First-principles data

compound  case  theory  remark  result
gas-phase reaction Ti(NMe2)3(OH) → Ti(NMe2)2(OH) + NMe2  -  ωB97M-V//PBE0-D3(BJ)  not checked against measurements; unsure, as CCSD(T) disagrees  bond dissociation enthalpy, ΔH_298 306.3 kJ mol⁻¹; ΔG (298 K, 1 bar) 248 kJ mol⁻¹; ΔG (500 K, 1 bar) 208 kJ mol⁻¹; ΔG (700 K, 1 bar) 168 kJ mol⁻¹
gas-phase reaction Rh(acnac)3 → Rh(acnac)2 + acnac  acnac: 4-methylamino-3-penten-2-onato  ωB97M(2)//PBE0-D3(BJ)  not checked against measurements  bond dissociation enthalpy, ΔH_298 309.6 kJ mol⁻¹